Computed values

Formula  System  Functional  Remark  Result
amorphous ternary oxide containing indium and zinc in a mole ratio of 1 to 1  Zn atom (bonded to 4 O; 2.89 Å from the defect) at interstitial H (charge -1; as H on metal; nearest metals Zn at 1.7 Å, Zn at 1.8 Å, In at 2.8 Å, Zn at 2.9 Å and Zn at 3.1 Å)  LAK on r²SCAN geometries  such values missed their lab check; a learned potential made the glass; usually not the lowest form at this charge  ⁶⁷Zn NMR quadrupolar coupling parameter C_Q 15.9 MHz
amorphous ternary oxide containing gallium and zinc in a mole ratio of 1 to 1  Zn atom (with a share of the trapped electrons; neighbours O at 1.94, 2.08 and 2.14 Å; nearest metal Zn at 2.49 Å; 3.65 Å from the defect) at interstitial H (charge -1; as a hydroxyl; nearest metals Zn at 2.5 Å, Ga at 2.6 Å, Zn at 2.6 Å, Zn at 2.6 Å and Zn at 2.6 Å)  DFT (r2SCAN)  such values missed their lab check; a learned potential made the glass; it may ionize in a larger cell; metals trap two of the electrons, and in HSE06 such forms are almost never as stable as charge +1; includes a lasting rearrangement of the glass  ⁶⁷Zn NMR quadrupolar coupling parameter C_Q -19.7 MHz; ηQ 0.66
amorphous oxide with a metal composition of In:Ga:Zn = 1:3:6  Zn atom (bonded to 5 O; 3.74 Å from the defect) at interstitial H (charge -1; as a hydroxyl; nearest metals Zn at 2.4 Å, Zn at 2.4 Å, Zn at 2.6 Å, Ga at 2.7 Å and Ga at 2.8 Å)  LAK on r²SCAN geometries  such values missed their lab check; a learned potential made the glass; metals trap two of the electrons, and in HSE06 such forms are almost never as stable as charge +1; includes a lasting rearrangement of the glass  ⁶⁷Zn NMR quadrupolar coupling parameter C_Q 11.3 MHz
amorphous InGaZnO4 (cooled at 3 K/ps)  Zn atom (bonded to 5 O; to 4 O without the defect; 2.59 Å from the defect) at interstitial H (charge -1; as a hydroxyl; nearest metals Ga at 2.4 Å, Zn at 2.6 Å, Ga at 2.6 Å, In at 2.7 Å and In at 2.9 Å)  LAK on r²SCAN geometries  such values missed their lab check; a learned potential made the glass; metals trap two of the electrons, and in HSE06 such forms are almost never as stable as charge +1; includes a lasting rearrangement of the glass  ⁶⁷Zn NMR quadrupolar coupling parameter C_Q 25.7 MHz